Calculated properties

Crystal	Space group	Case	Method	Mean atomic volume [Å³/atom]
Mg3Ir2RhAl3	P-62m	-	HSE06	15.4
orthorhombic Tl$_{2}$H$_{2}$I$_{3}$Br	Fmm2, #42	-0.5% (001) biaxial strain	PBEsol	30.4
antiperovskite InLa$_{3}$O	-	-	HSE06	26.2
rhombohedral VNb$_{3}$Ta$_{2}$	R-3m, #166	-	PET-OMAD-S (machine-learned potential)	17.2
HfZr2N	C2	-	r2SCAN	18.0
tetragonal InScY$_{2}$N$_{4}$	I4/mmm, #139	-	AM05	13.3
monoclinic Ti$_{2}$MoHfSi$_{4}$	Pm, #6	-	r²SCAN+SOC	15.0
monoclinic HfNa$_{2}$Cl$_{2}$Br$_{4}$	C2/m, #12	-	PET-OMAD-S (machine-learned potential)	29.7
chalcopyrite CuBSe$_{2}$	-	-3% (100) biaxial strain	PBEsol	16.0
tetragonal InK$_{2}$H$_{5}$	P4/mmm, #123	-	vdW-DF3-opt1	17.0
orthorhombic SrBa$_{2}$SiCl$_{2}$	Immm, #71	-	rVV10	33.9
GaAlS2Se	Cm	-	r2SCAN	23.1